Simulation summary

According to r2SCAN+rVV10, the reaction Si-O + H2S → Si-SH + H-O of one molecule with one Si-O bond in fluorosilicate glass (SiOF) with 7% F (modelled as Si36F8O68) (at one 1.61 Å bond picked as typical, with the attacked Si bonded to 4 O, and the leaving O to 2 Si at an angle of 168° to the bond, before the molecule comes) (remark: the glass is a bond-switching model) has a Bader charge of the attacked Si of 3.28 e and a Bader charge of the leaving O of -1.63 e.